Simulation summary

RbScHgBr6 (P312, No. 149) / DFT-PBEsol / bulk modulus: 13 GPa
LiBaAlF6 (P312, No. 149), (11-20) slab, t_film = 7.7 Å / DFT-HSE06 / computed smallest direct gap: 7.811 eV
Li2VF6 (P42/mnm, No. 136), Li(i)⁰ center, calculated in a cell of 36 atoms / r2SCAN+rVV10 / computed widest gap near the Fermi level: 2.905 eV / computed gap between filled and empty levels: 0.000 eV
NaTiAlTaO6 (R3, No. 146) / SevenNet-0 (machine-learned potential) / bulk modulus: 115 GPa
Nb2Ni2GeSi (P4mm, No. 99), Mo(Nb) center (next to 4 Ge, 4 Nb, 4 Ni and 1 Si), substituted fraction x = 1/8 / DFT-r2SCAN / lattice constant a: 3.567 Å / lattice constant c: 6.487 Å / mean distance from the doped site to its 13 nearest neighbours: 2.901 Å / change in volume per atom: -0.795 %
chalcopyrite ZnSnP2, Mg(Zn) center, substituted fraction x = 1/8 / DFT-PBEsol (remark: doubtful) / substitution energy: -0.32 eV
BaZnSe2 (P42/m) / DFT-r2SCAN / mean electron mass: 0.33 electron masses
AgInHfS3 (Cmcm), (010) surface, 7.5 Å film / PET-OMat-S (machine-learned potential) / surface energy: 0.17 J/m²
ZrPd2Sb (P63/mmc, No. 194), Va(Zr)⁰ center, calculated in a cell of 32 atoms / DFT-r2SCAN / mean outward shift of the defect site's first shell of neighbours: 0.088 Å / largest shift of a host atom: 0.116 Å
Sr4PbS5 (I4/m, No. 87), (110) slab, t_film = 6.7 Å / DFT-HSE06 / computed smallest direct gap: 3.112 eV
Pt2PdZn4 (I4/mmm), Li substituting for Zn, 1 in 16 / optPBE-vdW / density of states within about 0.4 eV of the Fermi level: 0.284 states/eV per atom
Sc2PN (P4/mmm, No. 123) / RPA@r2SCAN / energy of mixing from ScN and ScP in the Fm-3m structure: 432.3 meV/atom
La2Cu3Si (P63/mmc), neutral Cu vacancy, 36-atom cell, from the pure elements / DFT-r2SCAN / defect formation energy: 0.66 eV
Mg8In6AlCd (I4/mmm) / DFT-PBEsol / density of states within about 0.4 eV of the Fermi level: 0.385 states/eV per atom / energy of mixing from Mg4In3Cd and Mg4In3Al in the P4/mmm structure: 3.284 meV/atom
kesterite-type Cu2ZnGeS4, Rh(Cu) center (site 1 of 2), substituted fraction x = 1/10 / DFT-r2SCAN / net spin moment of the cell: 2 μB / largest spin moment on one atom: 1.158 μB
La2Pd2AlGa3Ge2 (C2) / SevenNet-0 (machine-learned potential) / highest zone-centre vibration of the computed cell: 287.4 cm⁻¹ / energy of mixing from LaPdGa2Ge and LaPdAl2Ge in the Imm2 structure: -5.566 meV/atom
BeZn2S3 (Imm2, No. 44), (010) slab, t_film = 11.0 Å / DFT-r2SCAN / electron affinity: 2.78 eV
AgCuHgSiS4 (I-4, No. 82), Cl(S) center, substituted fraction x = 1/16 / DFT-HSE06 / computed widest gap near the Fermi level: 1.165 eV / computed gap between filled and empty levels: 0.000 eV
IrCoCu2Al6 (P3m1) / DFT-PBEsol / bulk modulus: 137 GPa
Co5Pt3Pd2 (P4/mmm, No. 123) / r2SCAN+rVV10 / density of states within about 0.4 eV of the Fermi level: 0.843 states/eV per atom / spin polarisation near the Fermi level: -66.48 % / largest spin moment on one atom: 2.164 μB
MoFe4 (I4/mmm), (101) surface, 8.4 Å film / DFT-r2SCAN (remark: doubtful) / surface energy: 2.64 J/m²
YSc2Ti3Pt3 (Amm2, No. 38) / DFT-PBEsol / density of states within about 0.4 eV of the Fermi level: 1.000 states/eV per atom / energy of mixing from ScTiPt and YTiPt in the P-62m structure: 4.384 meV/atom
Ta3W2Mo, (100) film, about 8 Å thick (on the ordered crystal's own axes) / DFT-HSE06 / computed band gap: 0.00 eV
Mg9AlPd4Cu2 (P1), far pair / DFT-HSE06 (remark: doubtful: it includes the strain energy of another functional's geometry) / interaction energy of the pair (negative for attraction): 0.116 eV
TaNi5 (Cmmm), (100) surface, 5.4 Å film / DFT-HSE06 / computed band gap: 0.00 eV
Sr3SSe2 (P-3m1) / HISS / computed smallest direct gap: 4.122 eV / hole mass (harmonic mean over directions): 0.515 m_e
YAlN2 (Pna21, No. 33), (010) slab, t_film = 7.0 Å / DFT-HSE06 / computed band gap: 2.97 eV
Ag2CdSiSe2Te2 (Fmm2), (110) surface, 15.1 Å film / DFT-PBEsol / surface energy: 0.32 J/m²
BaAgBi (P-6m2, No. 187), (11-20) slab, t_film = 12.2 Å / DFT-r2SCAN / work function: 3.31 eV
Mn2Zn5 (C2/c), (001) surface, 10.2 Å film / HISS (remark: not the ground state) / computed band gap: 0.00 eV
IrNi5 (P-62m, No. 189), (10-10) slab, t_film = 7.5 Å / DFT (LDA) (remark: doubtful: it includes the strain energy of another functional's geometry) / surface energy: 3.00 J/m²
1T-ZrTe2 (P-3m1), Ti substituting for Zr, 11.1% Ti / r2SCAN+D3(BJ) / lattice constant a: 3.960 Å / lattice constant c: 6.709 Å / mean distance from the doped site to its 6 nearest neighbours: 2.805 Å / change in volume per atom: -1.117 %